Computed values

LuScS2Br2, neutral lutetium vacancy (V_Lu) in a sheet, pure-element reservoirs, 36-atom supercell
functional: BEEF-vdW
remark: doubtful: it includes the strain energy of another functional's geometry
energy of formation: 9.17 eV

SrMg5Zn2 (Immm, no. 71), neutral magnesium vacancy (V_Mg) (10-fold site), pure-element reservoirs, 24-atom supercell
functional: hybrid DFT (HSE06)
remark: doubtful: it includes the strain energy of another functional's geometry
energy of formation: 0.96 eV

Pt9AlSn2 (P4/mmm, no. 123), neutral platinum vacancy (V_Pt) (site 3 of 4), pure-element reservoirs, 24-atom supercell
functional: OFR2
remark: doubtful: it includes the strain energy of another functional's geometry
energy of formation: 1.12 eV

BeZnSeTe (Pmm2, no. 25), neutral native tellurium interstitial (Te_i), pure-element reservoirs, 32-atom supercell
functional: DFT (r2SCAN)
energy of formation: 2.91 eV

Hf5AlSn2 (C2/c, no. 15), neutral hafnium vacancy (V_Hf) (15-fold site), pure-element reservoirs, 32-atom supercell
functional: PET-OMat-S (machine-learned potential)
energy of formation: 2.23 eV

W2Si (I4/mcm, no. 140), neutral tungsten vacancy (V_W), 24-atom supercell, Si-rich conditions
functional: DFT-PBEsol
energy of formation: 1.71 eV

MnFe6CoB4 (Cmm2, no. 35), neutral carbon interstitial (C_i), pure-element reservoirs, 36-atom supercell
functional: r2SCAN+rVV10
remark: doubtful: it includes the strain energy of another functional's geometry
energy of formation: 2.92 eV

Ag9Cu (Pmmm, no. 47), neutral boron interstitial (B_i), 40-atom supercell, Cu-rich conditions
functional: DFT-PBEsol
energy of formation: 1.50 eV